Computed values

According to RPBE ΔSCF on r2SCAN+rVV10 geometries, a surface Co atom (bonded to 9 Co, and to Cl of the adsorbate; 0.1 Å above the adsorbate-free surface's top heavy atom; one of 4 alike) beside intact adsorbed WCl5 on clean Co(0001) (surface coverage 1.19 nm⁻²) (remark: its lab check passed, but had no case like this; its calibration, in a metal, may not carry over; about the mean of a spin-split line) has a Co 2p3/2 binding energy (referenced to the Fermi level, calibrated to one measured line) of 778.05 eV.

According to HSE06 ΔSCF on r2SCAN+rVV10 geometries, a Co atom (in C2CoNO3; bonded to N and 2 C, and to N of the surface) of the adsorbed product of the step Co(CO)3(NO) → Co(CO)2(NO)* + CO on β-Si3N4(0001) (6.0 NH2/nm², 6.0 NH/nm²) (surface coverage 0.67 nm⁻²) (remark: its lab check passed, but had no case like this; its calibration, in a metal, may not carry over; the product may have lower forms; less sure, as electrons probably drifted into a level that the hole pulls down; less sure for a transition metal in a compound) has a Co 2p3/2 binding energy (referenced to the vacuum level of the adsorbate-free surface, calibrated to one measured line) of 784.57 eV.